{"formula": "the reaction SiH2I2* → SiHI2* + H* on Si-terminated MnP-type RhSi(011) (axes b < a < c)", "xc": "harmonic transition-state theory on rev-vdW-DF2", "remark": "this method missed its lab check on barriers; it probably has a faster way to split; the saddle is mainly another motion than the bond's breaking", "log10(k1/s⁻¹), forward step, T = 200 °C": 12.0, "log10(k1/s⁻¹), forward step, T = 300 °C": 12.1, "log10(k1/s⁻¹), forward step, T = 400 °C": 12.1, "log10 of the backward rate constant in site⁻¹ s⁻¹ at 300 °C and unit coverages": 0.2, "log10 of the reaction probability per gas-surface collision at 300 °C": 0.0}
{"formula": "clean Si(001)-2×1 with rebonded SB steps", "case": "reaction SiH3Cl(g) → SiH2Cl* + H* (dissociative adsorption) at two neighbouring rebonded atoms at a step's foot (bare Si and bare Si), 4.73 nm² cell", "xc": "transition-state theory on RPBE//r²SCAN+rVV10", "remark": "r2SCAN+rVV10 missed its lab check on barriers; the steps were kept buckled, though a level form with spins is lower in some methods", "log rate (base 10, s⁻¹ per free site) with the gas at 1 Torr as the initial state, at 400 °C": -0.1, "log rate (base 10, s⁻¹ per free site) with the gas at 1 Torr as the initial state, at 600 °C": 0.5, "log rate (base 10, s⁻¹ per free site) with the gas at 1 Torr as the initial state, at 800 °C": 0.8, "log rate (base 10, s⁻¹ per free site) with the gas at 1 Torr as the initial state, at 1000 °C": 1.1}
{"formula": "the reaction MoO(HCl)(NH)Cl* → MoO(NH)Cl* + HCl* on Mo/N-terminated β-Mo2N(001)", "xc": "rev-vdW-DF2", "d(Mo–Cl) at the transition state for the bond being cleaved [Å]": 3.75, "magnitude of the TS imaginary frequency with the slab atoms held fixed [1/cm]": 50, "net atomic Bader charges summed over the adsorbate in the transition state [e]": -1.14, "zero-point energy correction to the forward activation energy [eV]": 0.00}
{"formula": "ordered Hf₀.₅Zr₀.₅O₂", "sg": "Pc, #7", "case": "O-site vacancy next to a C substitutional on O, polar orthorhombic phase, Hf and Zr in alternate (001) planes, charge -1, spin 1/2, on the O site with 1 Hf and 2 Zr at a mean 2.11 Å and the O site with 2 Hf and 2 Zr at a mean 2.19 Å, about C1 symmetry, nucleus: O with 2 Zr at 2.13 to 2.18 Å and 2 Hf at 2.13 to 2.28 Å, 2.18 Å from the atom with the most spin", "xc": "r²SCAN on HSE06 geometries", "remark": "this charge is never the stable one; in a test radical the isotropic part was over 25% off the all-electron value", "¹⁷O hyperfine coupling (Axx + Ayy + Azz)/3 [MHz]": -18.8, "¹⁷O dipolar hyperfine coupling T (A∥ = a_iso + 2T) [MHz]": -2.32}
{"formula": "Ti_5/ML-WS₂ (ML = monolayer)", "case": "unreacted with the surface", "xc": "r²SCAN+rVV10", "remark": "this method missed its lab check; rests on an intact structure that is metastable against reacting with the surface", "energy of the heaped or upright form less the flat-lying form [eV]": -0.05}
{"formula": "gas-phase ligand-exchange reaction BCl₃ + AlH₃ → BHCl₂ + AlH₂Cl", "xc": "transition-state theory with Eckart tunneling on r²SCAN-D4//ωB97X-D3(BJ)", "remark": "not checked against measurements; in ωB97M-V at 300 °C it's limited by collisions, so only an upper bound; overstated, as the saddle lies below the reactants; a second search found a slower path, over a saddle", "log10(k∞/cm³ molecule⁻¹ s⁻¹) at 100 °C": -9.3, "log10(k∞/cm³ molecule⁻¹ s⁻¹) at 200 °C": -9.3, "log10(k∞/cm³ molecule⁻¹ s⁻¹) at 300 °C": -9.3, "log10(k∞/cm³ molecule⁻¹ s⁻¹) at 400 °C": -9.2}
{"formula": "monoclinic HfO₂", "sg": "P2₁/c, #14", "case": "H interstitial defect next to a La substitutional on Hf, charge state +1, total spin 1/2, approximate point group C1", "xc": "DD-PBE0 on HSE06 geometries", "integrated spin density summed over all H sites [electrons]": 0.00, "integrated spin density summed over all Hf sites [electrons]": -0.03, "integrated spin density summed over all La sites [electrons]": 0.03, "integrated spin density summed over all O sites [electrons]": 1.00}
{"formula": "Mo/W₂N(001) (single adatom, clean surface, tetragonal β-Mo₂N structure type)", "xc": "transition-state theory on RPBE with rev-vdW-DF2's prefactor", "remark": "the same calculation in r2SCAN+rVV10 missed its lab check on barriers; the adatom is metastable, as it's lower once it enters or rearranges the surface; the surface is metastable, as it has a lower form", "Γ_hop per path in the easiest direction at 25 °C [s⁻¹]": 0.00012, "Γ_hop per path in the easiest direction at 100 °C [s⁻¹]": 0.21, "Γ_hop per path in the easiest direction at 250 °C [s⁻¹]": 1100, "Γ_hop per path in the easiest direction at 400 °C [s⁻¹]": 120000}
{"formula": "amorphous In-Ga mixed oxide with a molar In-to-Ga ratio of 1:2", "case": "O atom (bonded to 3 Ga at 1.83 to 1.99 Å), pristine structure from quench run 2", "xc": "r²SCAN with semicore states", "remark": "such values missed their lab check; a learned potential made the glass", "¹⁷O C_Q [MHz]": 5.35}
{"formula": "gas-phase reaction TeMe(NHtBu) → TeMe + NHtBu", "xc": "r²SCAN-D4//PBE0-D3(BJ)", "remark": "not checked against measurements; spin-orbit coupling is treated only roughly", "bond dissociation energy at 298 K (as an enthalpy) [kJ mol⁻¹]": 181.9}
{"formula": "the reaction CH3C(O)2CHC(CH2)O* + O* → CH3C(O)2CHC(CH)O* + OH* on Ru(10-11)", "xc": "RPBE//rev-vdW-DF2", "remark": "not checked against measurements", "surface reaction energy ΔE, each adsorbate in its own cell [eV]": 0.92}
{"formula": "gaseous IrO2⁺", "case": "singlet, cation of: iridium dioxide", "xc": "ωB97X-D3(BJ)", "Ir Hirshfeld charge [e]": 1.13, "Hirshfeld charge on each O atom [e]": -0.07}
{"formula": "non-crystalline In–Ga–Zn oxide with [In]:[Ga]:[Zn] = 1:3:2", "case": "In atom (neighbours O at 2.06, 2.08, 2.12, 2.14 and 2.32 Å; nearest metal In at 3.24 Å; 4.77 Å from the defect) at an O vacancy (charge +1; the missing O was bonded to 2 Ga and 1 Zn; nearest metals Ga at 1.7 Å, Ga at 1.7 Å, Zn at 2.6 Å, Ga at 3.3 Å and Zn at 3.5 Å)", "xc": "r2SCAN meta-GGA", "remark": "a learned potential made the glass; this form is never the stable one in HSE06", "integrated s spin density within the atom's PAW sphere [electrons]": 0.002, "on-site p spin magnetisation within the PAW radius [electrons]": 0.002, "d-orbital spin population in the atom's PAW sphere [electrons]": 0.001}
{"formula": "TiSi₂", "sg": "Fddd, #70", "case": "migration of the Mn interstitial, lattice parameters a < b < c", "xc": "RPBE on r²SCAN geometries", "m_Mn at the TS [μB]": 1.07}
{"formula": "cubic diamond (C)", "case": "H interstitial defect next to a monovacancy, charge 0, spin 3/2, about C3v symmetry, nucleus: C with 4 C at 1.54 Å, 2.52 Å from the atom with the most spin, mean of 3 alike, the higher in isotropic coupling's size of 2 such", "xc": "r²SCAN on HSE06 geometries", "remark": "a state with opposed spins is lower; not HSE06's ground state", "integrated spin magnetization in the atom's Voronoi volume [electrons]": 0.015}
{"formula": "gaseous TiF4(PMe3)⁺", "case": "doublet, in loosely held pieces, cation of: tetrafluoro(trimethylphosphine)titanium", "xc": "ωB97X-D3(BJ)", "smallest Ti–F separation [Å]": 1.760, "interatomic distance d(Ti-P) [Å]": 4.170}
{"formula": "GaP", "case": "B substitutional on P", "xc": "DD-RSH-CAM", "remark": "may be too deep", "PL FWHM (300 K, electron capture, initial charge -1) [eV]": 0.29}
{"formula": "pristine RuAl(110)", "case": "O atom (in CO; bonded to C) of reacted Co(CO)3(NO) (split into C2CoNO3 (on Al and Ru) and CO (on Ru)), θ = 1.00 nm⁻²", "xc": "r²SCAN+rVV10", "remark": "other products may be lower", "O–C bond length [Å]": 1.15, "vertical distance above the highest heavy atom of the adsorbate-free surface [Å]": 3.1}
{"formula": "amorphous SiO₂ with a free OH coverage of 1.4 per nm²", "case": "top Si atom (originally bonded to 4 O) carrying 4 HCOO (the surface has 4 H on its O atoms), 1.45 nm² slab cell", "xc": "r²SCAN+rVV10", "remark": "a state may be metastable; another bridge of the slab opens too; one patch of a glass that a learned potential made; the site is in a strained three-membered ring; the surface is metastable, as it has a lower form", "Bader partial charge on the silicon atom [e]": 3.36, "combined Bader charge of the ligands [e]": -3.41, "distance the Si atom is displaced outwards [Å]": 1.30, "shortest bond length between the Si atom and the surface [Å]": 1.73, "no. of Si-surface bonds left": 1}
{"formula": "InGaZnO₄ in a low-density amorphous state at 4.75 g/cm³", "case": "Zn atom (bonded to 4 O; 3.51 Å from the defect) at an O vacancy holding one H (charge +1; as H on metal; the missing O was bonded to 1 In and 2 Ga; nearest metals In at 2.0 Å, Ga at 2.7 Å, Ga at 2.9 Å, Zn at 3.2 Å and Zn at 3.3 Å)", "xc": "HSE06 on r²SCAN geometries", "remark": "such values missed their lab check; a learned potential made the glass; includes a lasting rearrangement of the glass", "⁶⁷Zn NQCC (C_Q) [MHz]": 46.5}
{"formula": "a-Si₃N₄ with an areal density of 4.3 per nm² for NH₂ and 4.3 per nm² for NH", "case": "reaction N-H* + AlCl3 → N-AlCl2* + HCl, in-plane cell area 1.16 nm²", "xc": "optB88-vdW//r²SCAN+rVV10", "remark": "r2SCAN+rVV10 missed its lab check on barriers; its edge-sharing tetrahedra may be unusually reactive; one patch of a glass that a learned potential made; the slab has a lower form", "activation barrier relative to the adsorbed state [eV]": 1.03, "transition-state level, with the zero of energy at the separated reactants [eV]": -1.46}
{"formula": "dissociative electron attachment to gas-phase ZrS yielding S⁻ and Zr", "xc": "CCSD(T)//ωB97X-D3(BJ)", "remark": "not checked against measurements; some of this molecule's thresholds have a large triples correction; a ground state's spin is unsure; an atom's spin-orbit lowering may be too small", "thermochemical threshold at 0 K [eV]": 3.53}
{"formula": "ZnEt2 adsorbed on a free monolayer of h-BN", "case": "molecularly adsorbed at 0.74 per nm²", "xc": "r²SCAN+rVV10", "energy cost of deforming the surface to its adsorbed geometry [eV]": 0.00, "ΔE_def of the adsorbate [eV]": 0.01, "interaction energy (E_int) of the distorted fragments, adsorbate and surface [eV]": -0.49, "non-local van der Waals contribution to the adsorption energy [eV]": -0.30}
{"formula": "gas-phase ion-pair formation e⁻ + Mo(dmae) → Mo⁻ + dmae⁺ (rearranged) + e⁻", "case": "dmae: 2-dimethylaminoethoxo", "xc": "PBE0-D3(BJ)//ωB97X-D3(BJ)", "remark": "not checked against measurements", "thermochemical threshold at 0 K [eV]": 7.78}
{"formula": "gas-phase reaction Al(C2H5)2I → Al(C2H5) + CH3CH2I", "xc": "ωB97M(2)//PBE0-D3(BJ)", "remark": "not checked against measurements", "molar enthalpy of reaction at 298 K [kJ mol⁻¹]": 297.4}
{"formula": "MoSi₂", "sg": "I4/mmm, #139", "case": "Zn solute, rich limits from the elemental reference phases or the onset of spontaneous vacancy formation, neglecting secondary compound phases", "xc": "optB86b-vdW on r²SCAN geometries", "remark": "not checked against measurements; may not be converged with the cell's size; this route is in doubt", "equilibrium activation energy for diffusion by the interstitial mechanism, relative to its most stable site (Mo-rich limit) [eV]": 6.63, "equilibrium activation energy for diffusion by the interstitial mechanism, relative to its most stable site (Si-rich limit) [eV]": 5.94}
{"formula": "reaction WO(OH)Cl₂* + H* → WOCl₂* + H₂O* on Si-terminated tetragonal WSi₂(112)", "xc": "r²SCAN+rVV10//rev-vdW-DF2", "remark": "the same calculation in rev-vdW-DF2 missed its lab check; the surface itself rearranges; the saddle is only one stage's, and another may be higher; DFT didn't follow the whole path", "ΔE‡ from the separately adsorbed reactants [eV]": 2.46}
{"formula": "Cl substituting for Si at the coincidence interface of Pnma NiSi(010) with two sheets of graphene", "case": "1 solute atom/1.13 nm², supercell matching 4:21 surface cells, rotation θ = 12.6°, ε(graphene) = 2.4%, 1%", "xc": "r²SCAN+rVV10", "remark": "not checked against measurements; an idealized interface, with no sites tried inside the graphene; the solute relaxes over 1 Å off that site", "E_seg at the most stable segregation site, relative to a substitutional site in bulk NiSi (negative if bound) [eV]": -3.60}
{"formula": "non-crystalline In–Ga–Zn oxide with [In]:[Ga]:[Zn] = 2:3:1", "case": "O atom (bonded to 3 In and 1 Ga at 1.88 to 2.37 Å), pristine structure from quench run 2", "xc": "HSE06 on r²SCAN geometries", "remark": "such values missed their lab check; a learned potential made the glass", "¹⁷O C_Q [MHz]": -2.58}
{"formula": "Cu(111) (clean surface)", "case": "C atom (in C2H5Zn; bonded to 3 H and C) of reacted ZnEt2 (split into C2H5Zn (on Cu) and C2H5 (on Cu)), θ = 0.67 nm⁻²", "xc": "r²SCAN ΔSCF on r²SCAN+rVV10 geometries", "remark": "not checked against measurements; other products may be lower", "ΔBE (C 1s, adsorbate-free surface WF added) vs. C bonded to 3 H and C in DEZn gas [eV]": -1.21, "initial-state part of the C 1s shift (relative to C bonded to 3 H and C in gaseous ZnEt2, after adding the adsorbate-free surface's work function) [eV]": 0.57, "final-state (screening) part of the C 1s shift (relative to C bonded to 3 H and C in gaseous ZnEt2, after adding the adsorbate-free surface's work function) [eV]": -1.78}
{"formula": "a-SiN:H ([H] = 20 at.%, cell composition Si₄₄N₆₂H₂₆)", "case": "reaction Si-H + H2 → Si-H + H2 of one molecule with one Si-H bond, r(Si–H) = 1.47 Å, one bond selected for low E_product, attacked Si CN = 1 (H) + 3 (N), leaving H CN = 1 (Si)", "xc": "r²SCAN+rVV10", "remark": "the glass is a bond-switching model; an exchange, so it measures only a rearrangement of the glass", "reaction zero-point correction ΔZPE (vs. free gas and empty glass, by-product outgassed) [eV]": 0.00}
{"formula": "Al(CH₃)Cl₂ adsorbed on the Mo (321) facet", "xc": "optB88-vdW//rev-vdW-DF2", "remark": "the same calculation in rev-vdW-DF2 missed its lab check on binding energies; some starts fell apart, so it may be short-lived", "harmonic ΔG_ads at 200 °C, 10 Pa [eV]": -1.67, "harmonic ΔG_ads at 300 °C, 10 Pa [eV]": -1.40, "harmonic ΔG_ads at 400 °C, 10 Pa [eV]": -1.12}